Crystal; System; Method; Remark; Cu 2p3/2 BE (vs. E_F, one-point calibration to experiment) [eV]; Cu 2p3/2 binding energy shift relative to the substrate peak [eV]; Cu 2p3/2 CLS in the initial-state approximation, relative to the substrate peak [eV]; Final-state term of ΔE_B(Cu 2p3/2) relative to the substrate peak [eV]
uncovered (111) face of copper; "surface Cu atom (bonded to 9 Cu, and to Cl of the adsorbate; 0.1 Å above the adsorbate-free surface's top heavy atom; one of 6 alike) beside reacted InCl3 (split into ClIn (on Cu) and 2 × Cl (on Cu)), coverage 1.14 × 10¹⁴ cm⁻²"; r2SCAN ΔSCF on r2SCAN+rVV10 geometries; "its lab check passed, but had no case like this; other products may be lower"; 932.56; -0.25; -0.36; 0.11